DFT results

crystal  case  method  remark  result
interstitial H in loosely packed, low-density amorphous InGaZnO4 (5.24 g/cm³)  168-atom sample no. 3, Fermi level at the conduction band minimum, against ½H2  r²SCAN  a learned potential made the glass; the activation energy is too high, to judge by measurements  combined formation (lowest) and long-range migration energy, E_f + Eb, in the +1 charge state -0.19 eV
hydrogen interstitial (H_i) in amorphous In-Zn oxide with In:Zn = 1:5  150-atom sample no. 1, Fermi level at the conduction band minimum, against ½H2  r²SCAN  a learned potential made the glass; the activation energy is too high, to judge by measurements  combined formation (lowest) and long-range migration energy, E_f + Eb, in the +1 charge state -0.11 eV
hydrogen interstitial (H_i) in amorphous In-Ga oxide with In:Ga = 1:2  180-atom sample no. 5, Fermi level at the conduction band minimum, against ½H2  r²SCAN  a learned potential made the glass; the activation energy is too high, to judge by measurements  combined formation (lowest) and long-range migration energy, E_f + Eb, in the +1 charge state 0.40 eV
V_O in a-In-Ga-Zn-O (In:Ga:Zn = 1:1:2)  162-atom sample no. 4, Fermi level at the conduction band minimum, against ½O2  HSE06 (relaxed in HSE06)  a learned potential made the glass; not checked against measurements; corrected for the glass's own relaxation  combined formation (lowest) and long-range migration energy, E_f + Eb, in the +2 charge state 3.65 eV
a-Ga2O3:H_i  180-atom sample no. 7, Fermi level at the conduction band minimum, against ½H2  HSE06 (relaxed in HSE06)  a learned potential made the glass; the activation energy is too high, to judge by measurements  combined formation (lowest) and long-range migration energy, E_f + Eb, in the +1 charge state 1.07 eV
oxygen vacancy in amorphous Ga–Zn–O (Ga:Zn = 1:2)  156-atom sample no. 3, Fermi level at the conduction band minimum, against ½O2  HSE06 (relaxed in HSE06)  a learned potential made the glass; not checked against measurements; corrected for the glass's own relaxation  combined formation (lowest) and long-range migration energy, E_f + Eb, in the +2 charge state 4.67 eV
an O vacancy in amorphous In-Ga-Zn oxide (In:Ga:Zn = 3:2:1)  174-atom sample no. 8, Fermi level at the conduction band minimum, against ½O2  HSE  a learned potential made the glass; not checked against measurements  combined formation (lowest) and long-range migration energy, E_f + Eb, in the +2 charge state 3.46 eV
oxygen vacancy in amorphous In–Zn–O (In:Zn = 2:1)  168-atom sample no. 6, Fermi level at the conduction band minimum, against ½O2  HISS  a learned potential made the glass; not checked against measurements  combined formation (lowest) and long-range migration energy, E_f + Eb, in the +2 charge state 3.54 eV
H_i in a-In-Ga-Zn-O (In:Ga:Zn = 2:1:2)  161-atom sample no. 3, Fermi level at the conduction band minimum, against ½H2  DD-PBE0  a learned potential made the glass; the activation energy is too high, to judge by measurements  combined formation (lowest) and long-range migration energy, E_f + Eb, in the +1 charge state 0.39 eV
oxygen vacancy in amorphous In–Ga–O (In:Ga = 3:1)  180-atom sample no. 7, Fermi level at the conduction band minimum, against ½O2  HSE06 (relaxed in HSE06)  a learned potential made the glass; not checked against measurements  combined formation (lowest) and long-range migration energy, E_f + Eb, in the +2 charge state 2.81 eV
H_i in a-In-Ga-Zn-O (In:Ga:Zn = 1:4:1)  174-atom sample no. 7, Fermi level at the conduction band minimum, against ½H2  HSE  a learned potential made the glass; the activation energy is too high, to judge by measurements  combined formation (lowest) and long-range migration energy, E_f + Eb, in the +1 charge state 0.62 eV
V_O in a-In-Ga-Zn-O (In:Ga:Zn = 1:1:4)  156-atom sample no. 3, Fermi level at the conduction band minimum, against ½O2  HISS  a learned potential made the glass; not checked against measurements; the highest saddle's energy is only estimated  combined formation (lowest) and long-range migration energy, E_f + Eb, in the +2 charge state 5.00 eV
hydrogen interstitial (H_i) in amorphous In-Ga oxide with In:Ga = 1:5  mean over samples, Fermi level at the conduction band minimum, against ½H2  DD-PBE0  a learned potential made the glass; the activation energy is too high, to judge by measurements  combined formation (lowest) and long-range migration energy, E_f + Eb, in the +1 charge state 1.35 eV
H_i in a-In-Ga-Zn-O (In:Ga:Zn = 4:1:1)  mean over samples, Fermi level at the conduction band minimum, against ½H2  HSE  a learned potential made the glass; the activation energy is too high, to judge by measurements  combined formation (lowest) and long-range migration energy, E_f + Eb, in the +1 charge state -0.04 eV
H_i in a-In-Ga-Zn-O (In:Ga:Zn = 2:3:1)  174-atom sample no. 2, Fermi level at the conduction band minimum, against ½H2  DD-PBE0  a learned potential made the glass; the activation energy is too high, to judge by measurements  combined formation (lowest) and long-range migration energy, E_f + Eb, in the +1 charge state 0.55 eV
V_O in a-In-Ga-Zn-O (In:Ga:Zn = 1:2:1)  mean over samples, Fermi level at the conduction band minimum, against ½O2  DD-PBE0  a learned potential made the glass; not checked against measurements  combined formation (lowest) and long-range migration energy, E_f + Eb, in the +2 charge state 4.91 eV
V_O in a-In-Ga-Zn-O (In:Ga:Zn = 4:2:3)  168-atom sample no. 5, Fermi level at the conduction band minimum, against ½O2  HISS  a learned potential made the glass; not checked against measurements  combined formation (lowest) and long-range migration energy, E_f + Eb, in the +2 charge state 4.60 eV
a-In2O3:H_i  mean over samples, Fermi level at the conduction band minimum, against ½H2  r²SCAN  a learned potential made the glass; the activation energy is too high, to judge by measurements  combined formation (lowest) and long-range migration energy, E_f + Eb, in the +1 charge state -0.47 eV
an O vacancy in amorphous In-Ga-Zn oxide (In:Ga:Zn = 3:1:1)  mean over samples, Fermi level at the conduction band minimum, against ½O2  HSE06 (relaxed in HSE06)  a learned potential made the glass; not checked against measurements  combined formation (lowest) and long-range migration energy, E_f + Eb, in the +2 charge state 3.07 eV
H_i in a-In-Ga-Zn-O (In:Ga:Zn = 1:3:2)  mean over samples, Fermi level at the conduction band minimum, against ½H2  HISS  a learned potential made the glass; the activation energy is too high, to judge by measurements  combined formation (lowest) and long-range migration energy, E_f + Eb, in the +1 charge state 1.11 eV
H_i in a-In-Ga-Zn-O (In:Ga:Zn = 5:1:3)  mean over samples, Fermi level at the conduction band minimum, against ½H2  r²SCAN  a learned potential made the glass; the activation energy is too high, to judge by measurements  combined formation (lowest) and long-range migration energy, E_f + Eb, in the +1 charge state -0.16 eV
oxygen vacancy in amorphous Ga–Zn–O (Ga:Zn = 2:1)  168-atom sample no. 7, Fermi level at the conduction band minimum, against ½O2  r²SCAN  a learned potential made the glass; not checked against measurements; corrected for the glass's own relaxation  combined formation (lowest) and long-range migration energy, E_f + Eb, in the +2 charge state 4.35 eV
interstitial H in amorphous In-Zn oxide (In:Zn = 5:1)  174-atom sample no. 1, Fermi level at the conduction band minimum, against ½H2  r²SCAN  a learned potential made the glass; the activation energy is too high, to judge by measurements  combined formation (lowest) and long-range migration energy, E_f + Eb, in the +1 charge state -0.52 eV
interstitial H in amorphous In-Ga-Zn oxide (In:Ga:Zn = 2:2:1)  168-atom sample no. 2, Fermi level at the conduction band minimum, against ½H2  HISS  a learned potential made the glass; the activation energy is too high, to judge by measurements  combined formation (lowest) and long-range migration energy, E_f + Eb, in the +1 charge state 0.71 eV